| crystal | space group | case | functional | remark | result |
|---|---|---|---|---|---|
| InGaTeO6 | P321 | temperature: 300, mass of: Ga, mass: 52.0 | Boltzmann equation in the hybrid HSE06, with Ga's mass set to 52 | - | off-diagonal share of the phonon thermal conductivity at 300 K in an HSE06 BTE calculation with the mass of one atomic species changed 5.21 %; HSE06-BTE ratio of four-phonon to total scattering for heat-conducting modes at T = 300 K, with the mass of one atomic species altered 2.5 %; Λ$_{50}$% of κ$_{L}$ accumulation (300 K, BTE, HSE06, one element's mass changed) 90.9 nm; a-axis phonon thermal conductivity κ$_{ph}$ at T = 300 K from HSE06 Boltzmann transport with one element's mass artificially changed 8.47 W m⁻¹ K⁻¹; BTE-calculated LTC along the b axis at 300 K using the HSE06 hybrid functional with one element assigned a different mass 8.47 W m⁻¹ K⁻¹; κ$_{lat}$,c (300 K, BTE, HSE06, mass substitution on one element) 9.27 W m⁻¹ K⁻¹ |
| MgTeO4 | P21/c | - | hybrid DFT (HSE06) | - | ΔE$_{f}$ -1.62 eV atom⁻¹ |
| Rb$_{2}$Ti$_{6}$O$_{13}$ | C2/m | - | r2SCANh | - | volume 12.9 Å³/atom |
| Ba$_{2}$V$_{3}$O$_{8}$(OH) | P2$_{1}$/m | - | r2SCAN+U | - | highest magnetic moment on any atom 1.52 μ_B; saturation magnetic polarisation J$_{s}$ 0.00 T; ferromagnetic stabilization energy relative to the lowest competing magnetic order -10 meV per magnetic atom |
| La$_{4}$Al$_{3}$O$_{10}$ | I4/mmm | - | DFT-PBEsol | - | volume 11.5 Å³/atom |
| YSAG (Y$_{3}$Sc$_{2}$Al$_{3}$O$_{12}$) | - | - | DFT (r2SCAN) | - | ΔE$_{f}$ -3.71 eV atom⁻¹ |
| MoNi8 | I4/mmm | - | DFT (r2SCAN) | - | shear modulus μ 98 GPa; Young's modulus E 258 GPa |
| Na4SnO3 | Cc | (11-1) surface | DFT (r2SCAN) | may be polar | γ$_{surf}$ 0.57 J/m2 |